{"compound": "amorphous In-Ga mixed oxide with a molar In-to-Ga ratio of 1:2", "system": "O atom (bonded to 3 In and 1 Ga; 3.10 Å from the defect) at an O vacancy (charge +2; the missing O was bonded to 2 Ga; nearest metals Ga at 2.2 Å, Ga at 2.7 Å, Ga at 2.9 Å, In at 3.4 Å and In at 3.5 Å)", "method": "HSE06 on r2SCAN geometries", "remark": "such values missed their lab check; a learned potential made the glass", "¹⁷O QCC (C_Q) [MHz]": -1.95}
{"compound": "bare InSb(110) surface", "system": "reaction PH3(g) → PH2* + H* (dissociative adsorption; PH2 goes to the In atom and H to the Sb atom) at two bonded surface atoms (bare In and bare Sb), A = 1.80 nm² per surface cell", "method": "HSE06-D3(BJ)//r2SCAN+rVV10", "remark": "r2SCAN+rVV10 missed its lab check on barriers", "Ea (relative to the adsorbed state) [eV]": 1.55, "energy of the transition state above the separated reactants [eV]": 0.75, "barrier for the reverse reaction [eV]": 1.13}
{"compound": "hydroxylated (010) surface of β-Ga2O3 with OH densities of 5.8 nm⁻² (terminal) and 5.8 nm⁻² (bridging)", "system": "O atom (in C4H10GaO3; bonded to 2 O; accepting an H bond from O) of the adsorbed product of the step O-GaEt2* + O3 → O-GaEt(CH2CH2-OOOH)* (earlier: GaEt3 binds at O-H and loses Et as C2H6), surface concentration Γ = 0.73 nm⁻²", "method": "r2SCAN on r2SCAN+rVV10 geometries", "remark": "the product may have lower forms; less sure, as electrons probably drifted into a level that the hole pulls down", "final-state partial charge on O from Bader analysis, including the charge of the core hole [e]": -0.01, "Bader electron gain ΔN of the adsorbate in response to core ionization (overestimates the transferred charge)": 0.19}
{"compound": "bare Mo(110)", "system": "O atom (bonded to C and Hf, and to Mo of the surface) of intact adsorbed Hf(MeCp)2Me(OMe), coverage 0.65 per nm²", "method": "r2SCAN+rVV10", "remark": "partly dissociated, with a bond stretched by over 18%; at best metastable, as a reacted form is lower", "d_O-C [Å]": 1.42, "d_O-Hf [Å]": 2.08, "length of the O-Mo bond to the substrate [Å]": 2.16, "perpendicular height above the outermost heavy atom of the adsorbate-free substrate [Å]": 2.3}
{"compound": "m-hafnium dioxide", "system": "Ba–W complex (Ba_Hf–W_Hf), charge -1, spin 1/2, about C1 symmetry, nucleus: Hf with 7 O at 2.06 to 2.19 Å, 3.24 Å from the atom with the most spin", "method": "r2SCAN on HSE06 geometries", "site spin magnetisation (Voronoi-cell integration) [electrons]": 0.005}
{"compound": "BCl3 on GaAs(100)-(2×2) whose outermost layer consists of As-S pairs", "system": "adsorbed without dissociation, 0.78/nm²", "method": "ωB97M-V//r2SCAN+rVV10", "remark": "not checked against measurements", "adsorption energy E_ads (negative = exothermic) [eV]": -0.65}
{"compound": "reaction Rh(acac)(cod)* → Rh(cyclo[CCH2CH2CHCHCH2CH2CH])(acac)* + H* on Rh(211) precovered with 7.9 NH per nm²", "system": "1.78 nm² cell, acac: acetylacetonate, cod: 1,5-cyclooctadiene", "method": "r2SCAN+rVV10//rev-vdW-DF2", "remark": "the same calculation in rev-vdW-DF2 missed its lab check on clean surfaces' barriers; the surface itself rearranges; the layer rearranges into a higher form than its reference, and a lower one may exist; any barrier to entering the layer is left out; the slab's lower magnetic state isn't used", "energy of the activated complex relative to the reactant in the gas phase [eV]": -0.54}
{"compound": "Pca2₁ HfO2 with La on 6.25% and V on 6.25% of the cation sites", "system": "zero stress, one Hf28La2V2O64 SQS supercell, best unconstrained minimum-energy path found for switching 32 f.u.", "method": "DFT-LDA", "remark": "not checked against measurements; the path passes a structure below both polar states", "activation barrier for ferroelectric switching [meV per formula unit]": 8.5}
{"compound": "VSi2 (vanadium disilicide)", "space_group": "P6222, no. 180", "system": "freestanding (0001) thin film (t = 2.32 nm), thickness of 11 atomic planes", "method": "RPBE on rescaled r2SCAN geometries", "remark": "this method missed its lab check on elements' work functions", "electron work function [eV]": 3.97}
{"compound": "GaMe3 adsorbed on β-Si3N4(0001) with 6.0 Cl and 6.0 NH per nm²", "system": "adsorbed without dissociation, 0.67/nm²", "method": "rev-vdW-DF2//r2SCAN+rVV10", "remark": "not checked against measurements; at best metastable, as a reacted form is lower in r2SCAN+rVV10", "adsorption energy E_ads (negative = exothermic) [eV]": -0.33}
{"compound": "ordered Hf0.5Zr0.5O2", "space_group": "Pc, no. 7", "system": "C–Si complex (C_O–Si_Hf), polar orthorhombic phase, Hf and Zr in alternate (001) planes, charge +1, spin 1/2, on the O site with 2 Hf and 1 Zr at a mean 2.11 Å, about C1 symmetry, nucleus: Zr with 7 O at 2.02 to 2.87 Å and 1 C at 2.45 Å, 2.45 Å from the atom with the most spin", "method": "HSE06 hybrid DFT", "remark": "the isotropic part is numerically unsure by about 3 MHz; the isotropic part lacks core polarization", "⁹¹Zr principal hyperfine coupling constant of smallest magnitude [MHz]": 13.8, "intermediate-magnitude principal value of the ⁹¹Zr hyperfine tensor [MHz]": 14.7, "A(⁹¹Zr) principal value (largest in magnitude) [MHz]": 16.6}
{"compound": "TaSi2 (tantalum disilicide)", "space_group": "P6222, no. 180", "system": "diffusion of interstitial C", "method": "PBEsol on rescaled r2SCAN geometries", "remark": "not checked against measurements", "activation energy for migration along [001] neglecting zero-point energy [eV]": 0.75, "activation energy for migration parallel to [001] including r2SCAN zero-point energy [eV]": 0.71}
{"compound": "a shorted capacitor of tetragonal (P4mm) PbTiO3 (001) on SrO-ended SrRuO3(001) and under Ag(001)", "system": "17 cation planes thick, ending in TiO2, cubic perovskite SrRuO3 and fcc Ag strained to fit the film, abrupt single-domain model, polarized away from the top interface, reached by spontaneous reversal from the opposite polarity, planes counted from the interface that the polarization points away from", "method": "r2SCAN+rVV10", "remark": "not checked against measurements; the top electrode is strained by up to 5.0%", "LDOS at EF (cation plane 7) [per eV per cation]": 5.5e-06, "LDOS at EF (cation plane 8) [per eV per cation]": 6.8e-06, "LDOS at EF (cation plane 9) [per eV per cation]": 1.3e-05, "LDOS at EF (cation plane 10) [per eV per cation]": 5.8e-05, "LDOS at EF (cation plane 11) [per eV per cation]": 0.0012, "LDOS at EF (cation plane 12) [per eV per cation]": 0.00054}
{"compound": "a-GeSe", "system": "reaction Ge-Se + HF → Ge-F + H-Se of one molecule with one Ge-Se bond, for cleavage of one 2.55 Å bond selected for a low transition-state energy, where the attacked Ge has 2 Se neighbors and the departing Se has 2 Ge neighbors, with an Ge–Se–Ge angle of 107°", "method": "transition-state theory on r2SCAN+rVV10", "remark": "not checked against measurements; a learned potential made the glass; the attacked bond doesn't fully break; no tunnelling or back reaction", "log₁₀ A (pre-exponential factor A in s⁻¹, with zero-point correction, 900 °C)": 13.2}
{"compound": "Ge(100)-(2×1), with one H on each dimer atom", "system": "reaction Ge-H* + SiH2Cl2 → Ge-Cl* + SiH3Cl (ligand's swap with surface hydrogen), 1.28 nm² cell", "method": "ωB97M-V//r2SCAN+rVV10", "remark": "not checked against measurements", "adsorption energy before reaction (negative if bound) [eV]": -0.37, "reaction energy after desorption of the gaseous product, relative to the separated reactants [eV]": 0.18, "reaction energy from separated reactants to adsorbed products, before desorption [eV]": -0.15, "energy needed to release the adsorbed product into the gas phase [eV]": 0.33}
{"compound": "WS2 (tungsten disulphide)", "system": "lattice W atom given an initial recoil energy, 2H phase, S coordination 6, 150 atoms, 0 K, r2SCAN+rVV10 a and c, Miller-Bravais recoil direction [1 -0.71 -0.29 -0.73], 24° from the nearest bond, impact parameter 1.0 Å relative to the S atom 2.2 Å ahead", "method": "r2SCAN molecular dynamics", "maximum excursion d_max of the primary knock-on atom (PKA) following a recoil of 6.91 eV [Å]": 0.89, "maximum excursion d_max of the primary knock-on atom (PKA) following a recoil of 11.9 eV [Å]": 1.55, "maximum excursion d_max of the primary knock-on atom (PKA) following a recoil of 17.2 eV [Å]": 2.86, "maximum excursion d_max of the primary knock-on atom (PKA) following a recoil of 18.8 eV [Å]": 3.38, "maximum excursion d_max of the primary knock-on atom (PKA) following a recoil of 20.6 eV [Å]": 3.62}
{"compound": "O(2×2)/Ru(0001) surface with hcp-site O at 1/4 ML coverage", "system": "surface Ru atom (bonded to 9 Ru, and to O of the adsorbate; 1.1 Å below the adsorbate-free surface's top heavy atom) beside intact adsorbed WOCl4, surface concentration Γ = 0.99 nm⁻²", "method": "r2SCAN ΔSCF on r2SCAN+rVV10 geometries", "remark": "its lab check passed, but had no case like this; at best metastable, as a reacted form is lower", "EB(Ru 3d5/2) (EF = 0, calibrated to one experimental line) [eV]": 279.65, "Ru 3d5/2 chemical shift referenced to the substrate's own Ru 3d5/2 line [eV]": -0.34, "initial-state component of the Ru 3d5/2 binding energy shift with respect to the substrate line [eV]": -0.27, "screening component of the substrate-referenced ruthenium 3d5/2 binding-energy shift [eV]": -0.07}
{"compound": "the aqueous cleavage of the Si-Br bond of Si(SiH3)3-Br (a cluster model of silicon after a halogen's etch) by OH⁻", "system": "4 further explicit waters, etchant at 1 mol/L, direct path with no adduct", "method": "PBE0-D3(BJ)/SMD//B3LYP-D4", "remark": "this method missed its lab check; the change with temperature is unreliable; rough, as its top isn't a saddle", "log10 of the reaction rate per bond in 1/s from the Eyring equation at 80 °C with 1 M etchant": 6.1}
{"compound": "w-aluminium nitride", "system": "Li–O complex (Li_Al–O_N), charge 0, spin 1/2, about Cs symmetry, nucleus: Al with 4 N at 1.87 to 1.91 Å, 1.89 Å from the atom with the most spin, mean of 2 alike", "method": "DD-PBE0 on HSE06 geometries", "quadrupole coupling constant CQ(²⁷Al) [MHz]": 5.43, "site spin magnetisation (Voronoi-cell integration) [electrons]": -0.003}
{"compound": "amorphous In-Ga mixed oxide with a molar In-to-Ga ratio of 1:5", "system": "In atom (with a share of the trapped electrons; neighbours O at 2.10, 2.14 and 2.34 Å; H at 2.43 Å; nearest metal Ga at 2.48 Å; 1.84 Å from the defect) at an O vacancy holding one H (charge -1; as H on metal; the missing O was bonded to 1 In and 2 Ga; nearest metals In at 1.8 Å, Ga at 2.0 Å, Ga at 2.2 Å, Ga at 3.3 Å and Ga at 3.5 Å)", "method": "LAK ΔSCF on r2SCAN geometries", "remark": "not checked against measurements; a learned potential made the glass; metals trap two of the electrons, and in HSE06 such forms are almost never as stable as charge +1; without the cell's charged background, about 0.2 eV higher per unit of positive charge", "In 3d core-level binding energy shift relative to the In average in the defect-free film [eV]": 0.02}
{"compound": "HfC (hafnium monocarbide)", "space_group": "Fm-3m, no. 225", "system": "tensile loading in the [100] direction, uniaxial stress state", "method": "r2SCAN meta-GGA", "remark": "past the first instability in r2SCAN", "lateral strain ε_lat parallel to [010] at 10% axial extension [%]": -1.4, "lateral strain ε_lat parallel to [010] at 12.5% axial extension [%]": -1.7, "lateral strain ε_lat parallel to [010] at 15% axial extension [%]": -2.0, "lateral strain ε_lat parallel to [010] at 17.5% axial extension [%]": -2.2, "lateral strain ε_lat parallel to [010] at 20% axial extension [%]": -2.4, "lateral strain ε_lat parallel to [010] at 22.5% axial extension [%]": -2.5}
{"compound": "surface reaction AlH2(N(CH3)3)(ads) → AlH2(ads) + N(CH3)3(ads) on NiAl(100) with Al termination", "method": "r2SCAN+rVV10//rev-vdW-DF2", "remark": "the same calculation in rev-vdW-DF2 missed its lab check; only an estimate, as no saddle converged", "Ea from the adsorbed reactant [eV]": 1.07}
{"compound": "Al at the coincidence-site interface formed by joining Mo(110) to Ti(0001)", "system": "one solute atom per 1.05 nm², with Ti strained 1.4% and -0.6% to fit a 15:14 surface-cell match at 0.4° rotation", "method": "r2SCAN meta-GGA", "remark": "not checked against measurements; an idealized interface, with no sites tried inside the Ti; the partner has distorted; a lower, rearranged form isn't counted; may depend strongly on the coverage; the host has moments that may be an artifact", "energy of segregation to the free titanium fracture surface from substitutional solution in bulk molybdenum (negative when exothermic) [eV]": 0.59}
{"compound": "SiH3(NMe2) adsorbed on bare Si(111), with adatoms and rest atoms (2×2)", "system": "adsorbed without dissociation, 0.65/nm²", "method": "rev-vdW-DF2//r2SCAN+rVV10", "remark": "the same calculation in r2SCAN+rVV10 missed its lab check; at best metastable, as a reacted form is lower in r2SCAN+rVV10", "adsorption energy E_ads (negative = exothermic) [eV]": -1.10}